{"formula": "Ca2Mg2HfScGe4", "sg": "Amm2", "case": "-0.8% biaxial strain in the (001) plane", "xc": "PBEsol+SOC", "density of states within about 0.2 eV of the Fermi level [states/eV per atom]": 0.367}
{"formula": "L10 FeNi", "experiment": "Fe0.5Ni0.5 (alloy, Fm-3m): ordered moment 2.6 μB (for Fe, neutron diffraction and magnetometry)", "xc": "optB88-vdW", "density of states within about 0.2 eV of the Fermi level [states/eV per atom]": 0.657, "mean Fermi velocity [10⁵ m/s]": 4.460, "spin polarisation near the Fermi level [%]": -43.70, "largest spin moment on one atom [μB]": 2.593}